compound; space group; system; method; density of states within about 0.4 eV of the Fermi level [states/eV per atom]
La2Pt3Zn4In; P-4m2; neutral Zn-on-Pt antisite (8-fold site), 30-atom cell; PBEsol; 0.536
2H-TaS₂; -; -; r2SCAN+rVV10; 0.616
ZrV₆Sn₄; No. 12; neutral vanadium antisite on the Sn site (10-fold site), periodic cell with 33 atoms; HSE03; 0.471
RuNi₄Al₅; No. 83; -; HSEsol; 0.335